Computed values

## SiO2 on Si(001) under 1.5% biaxial compression, model's only O atom bonded to one H and one Si in the amorphous SiO2 in a stack
PBEsol on HSE06 geometries results
remark: atoms' shifts narrowly missed their lab check; one small model of the interface
initial-state O 1s core-level shift relative to the mean line inside amorphous SiO₂: -0.51 eV

## aqueous cleavage of the Si-N bond of Si(OH)3-NHSiH3 (a cluster model of silicon nitride) by HO2⁻ (keeping its O-O bond), 3 additional explicit H₂O, etchant at 1 mol L⁻¹, associative reaction path
PBE0-D3(BJ)/SMD//B3LYP-D4 results
remark: this method missed its lab check; in ωB97M-V/SMD it lies below a neighboring minimum, so is no barrier from that side
G(TS4) − G(separated reactants) for Si-N cleavage at 25 °C: 20.0 kJ mol⁻¹